{"formula": "ordered Mg0.5Cd0.5Te", "sg": "I-42d", "case": "lithium substituting for magnesium", "xc": "r²SCAN+rVV10 with HSE06 band edges", "remark": "further charges may be stable", "number of unpaired electrons in the 0 charge state": 1, "number of unpaired electrons in the -1 charge state": 0.00}
{"formula": "Al2TeSe2", "sg": "I41md", "case": "tellurium vacancy defect", "xc": "r²SCAN+rVV10 with HSE06 band edges", "remark": "further charges may be stable", "number of unpaired electrons in the +2 charge state": 0.00, "number of unpaired electrons in the 0 charge state": 0.00, "number of unpaired electrons in the -1 charge state": 1, "number of unpaired electrons in the -2 charge state": 0.00}
{"formula": "Zn2Ti3O8", "sg": "P4332", "case": "interstitial H", "xc": "r²SCAN with HSE06 band edges", "remark": "further charges may be stable", "number of unpaired electrons in the +1 charge state": 0.00, "number of unpaired electrons in the 0 charge state": 1}
{"formula": "Li4InAsO6", "sg": "C2", "case": "indium on the arsenic site", "xc": "r²SCAN with HSE06 band edges", "number of unpaired electrons in the +2 charge state": 0.00, "number of unpaired electrons in the -1 charge state": 1, "number of unpaired electrons in the -2 charge state": 0.00}
{"formula": "CsK2Ho(PO4)2", "sg": "P-3m1", "case": "potassium vacancy defect", "xc": "r²SCAN with HSE06 band edges", "remark": "further charges may be stable", "number of unpaired electrons in the 0 charge state": 1, "number of unpaired electrons in the -1 charge state": 0.00}
{"formula": "SrIn2O4", "sg": "Pnma", "case": "In vacancy, site 4c at 0.07 0.25 0.39", "xc": "r²SCAN with HSE06 band edges", "remark": "further charges may be stable", "number of unpaired electrons in the +1 charge state": 0.00, "number of unpaired electrons in the -2 charge state": 1, "number of unpaired electrons in the -3 charge state": 0.00}
{"formula": "BeSiAsP", "sg": "Cc", "case": "phosphorus vacancy defect", "xc": "r²SCAN with HSE06 band edges", "number of unpaired electrons in the +1 charge state": 0.00, "number of unpaired electrons in the 0 charge state": 1, "number of unpaired electrons in the -1 charge state": 0.00}
{"formula": "Sr2SnO4", "sg": "Cmce", "case": "Sr vacancy", "xc": "r²SCAN with HSE06 band edges", "number of unpaired electrons in the +1 charge state": 1, "number of unpaired electrons in the 0 charge state": 0.00, "number of unpaired electrons in the -1 charge state": 1, "number of unpaired electrons in the -2 charge state": 0.00}
{"formula": "Mg2CdO3", "sg": "P-3m1", "case": "oxygen interstitial", "xc": "r²SCAN with HSE06 band edges", "number of unpaired electrons in the +1 charge state": 1, "number of unpaired electrons in the 0 charge state": 0.00}
{"formula": "Ba3Ca2Si2N6", "sg": "C2/c", "case": "Li on Ca's site", "xc": "r²SCAN with HSE06 band edges", "remark": "further charges may be stable", "number of unpaired electrons in the 0 charge state": 1, "number of unpaired electrons in the -1 charge state": 0.00}
{"formula": "olivine-type Mg2SnS4", "case": "hydrogen at an interstitial site", "xc": "r²SCAN with HSE06 band edges", "number of unpaired electrons in the +1 charge state": 0.00, "number of unpaired electrons in the 0 charge state": 1, "number of unpaired electrons in the -1 charge state": 0.00}
{"formula": "Rb2TbYO4", "sg": "P-3m1", "case": "barium substituting for rubidium", "xc": "r²SCAN with HSE06 band edges", "remark": "further charges may be stable", "number of unpaired electrons in the +1 charge state": 0.00, "number of unpaired electrons in the 0 charge state": 1}